With OFR2, we obtain for trigonal Co4Fe3Sn2 in P-3m1 a magnetic moment per atom of 1.50 Bohr magnetons per atom. Calculations on orthorhombic Pt3Sn in Pmmn with MACE-MPA-0 (machine-learned potential) yield a formation energy per atom of -0.28 eV/atom. In the lab, Pt3Sn (phase not stated) shows a formation enthalpy of -200 kJ/mol, or -0.52 eV/atom. With PBEsol+D3(BJ), we obtain for monoclinic As3GaIn2 in C2/m (lattice fixed to that of In2GaSb3) a near-Fermi-level density of states (DOS, window half-width ≈ 0.4 eV) of 0.423 states/eV per atom. With r2SCAN+D3(BJ), we obtain for Ge2H8NO2P in P21/c a formation energy per atom of -0.45 eV/atom.